zinc-blende GaAs, vacancy–As complex (Va(Ga)–As(Ga)), charge 0, spin 1/2, about C1 symmetry, nucleus: As with 4 Ga at 2.46 to 2.48 Å, 4.06 Å from the atom with the most spin | HSE06 (remark: probably depends on the cell's size; the isotropic part lacks core polarization; in a test radical the isotropic part was over 25% off the all-electron value) | smallest-magnitude principal value of the ⁷⁵As hyperfine tensor: -0.93 MHz | ⁷⁵As A-tensor principal value (second largest in magnitude): -1.89 MHz | ⁷⁵As principal hyperfine coupling constant of largest magnitude: 52.0 MHz